Computed values

compound; symmetry; theory; result
Ga4GeSb2Se; I-42m; G0W0 from r2SCAN; "theoretical target G0W0 bandgap for the scissors-shifted spectrum 0.61 eV; bandgap calculated with G0W0 0.61 eV"
Sc6SbSe5; C2/m; r²SCAN; "middle principal plasma frequency normalised by the highest 0.99; solar absorptance of a flat surface 48 %; light transmittance τv of a layer of thickness 10 nm under daylight illumination 70 %; plasmonic quality factor −ε1/ε2 at 633 nm 0.00; reflectivity R(λ = 633 nm) 23 %; polarization contrast in reflectance at 633 nm 2 points"